Calculated properties

## Cu2In3 in P-3m1
r2SCAN-L results
formation energy per atom: 0.04 eV atom⁻¹

## hexagonal YPd2Al3 in P6/mmm
BLYP results
formation energy per atom: -0.89 eV atom⁻¹

## trigonal Ca2GeS3 in P-3m1
DFT-LDA results
remark: doubtful: it includes the strain energy of another functional's geometry
formation energy per atom: -1.64 eV atom⁻¹

## orthorhombic Ga2STe2 in Imm2
DFT-LDA results
remark: doubtful: it includes the strain energy of another functional's geometry
formation energy per atom: -0.38 eV atom⁻¹

## monoclinic Nb3Mo2WB6 in C2
LAK results
remark: doubtful: it includes the strain energy of another functional's geometry
formation energy per atom: -0.64 eV atom⁻¹

## rhombohedral Pb2ZnSnSe4 in R-3m
GGA-PBEsol results
formation energy per atom: -0.45 eV atom⁻¹

## monoclinic RbScZnBr4Cl2 in C2
r²SCAN results
formation energy per atom: -1.87 eV atom⁻¹

## orthorhombic MnPtNi4 in Cmmm
HSE results
formation energy per atom: -0.34 eV atom⁻¹

## tetragonal TaZnAl2 in I-4m2
optPBE-vdW results
formation energy per atom: -0.17 eV atom⁻¹

## Rh2ZnGe in P4/mmm
GGA-PBEsol results
formation energy per atom: -0.50 eV atom⁻¹

## tetragonal ScZrGe2As2 in P4mm
GGA-PBEsol results
formation energy per atom: -0.73 eV atom⁻¹

## trigonal BaSrCu2Si2 in P-3m1
HSE results
formation energy per atom: -0.27 eV atom⁻¹

## rhombohedral CaYIrRh3 in R3m
r2SCAN+SOC results
formation energy per atom: -0.66 eV atom⁻¹

## rhombohedral Ti6GaN in R-3
rev-vdW-DF2 results
remark: doubtful: it includes the strain energy of another functional's geometry
formation energy per atom: -0.65 eV atom⁻¹

## SrAg2GaGe in Imm2
r²SCAN results
formation energy per atom: -0.34 eV atom⁻¹

## monoclinic Ge2STe3 in Cm
r2SCAN+D3(BJ) results
formation energy per atom: -0.08 eV atom⁻¹

## tetragonal LaTaN2Te in P4mm
GGA-PBEsol results
formation energy per atom: -1.27 eV atom⁻¹

## tetragonal BaAgSn3 in I4mm
GGA-PBEsol results
formation energy per atom: -0.48 eV atom⁻¹

## CdPtF6 in R-3
HSE results
formation energy per atom: -1.83 eV atom⁻¹

## In4AlP3Sb2 in Imm2
DFT-LDA results
formation energy per atom: -0.18 eV atom⁻¹

## orthorhombic MoNbPd4 in Pmmm
PET-OMAD-S (machine-learned potential) results
formation energy per atom: -0.31 eV atom⁻¹

## Pd2Te2I3Br in Pm
rVV10 results
formation energy per atom: -0.50 eV atom⁻¹

## orthorhombic SrCuYS3 in Cmcm
HSE results
formation energy per atom: -1.91 eV atom⁻¹

## cubic MgTiIrIn in F-43m
GGA-PBEsol results
formation energy per atom: -0.41 eV atom⁻¹